Simulation summary

Ni4W (R-3m, rhombohedral) by DFT (PBEsol) => lowest optical phonon at the zone centre (negative if imaginary) 75.19 cm⁻¹
Br2HLa (R3m, rhombohedral), on the lattice of LaHCl2 by HSE06+D3 => lowest optical phonon at the zone centre (negative if imaginary) 107.6 cm⁻¹
Nb2S (P4/nmm, tetragonal), +3% uniaxial strain along [110] by r²SCAN+D3(BJ) => lowest optical phonon at the zone centre (negative if imaginary) 61.04 cm⁻¹
B4N2PAs (R3m) by DFT (PBEsol) => lowest optical phonon at the zone centre (negative if imaginary) 151.7 cm⁻¹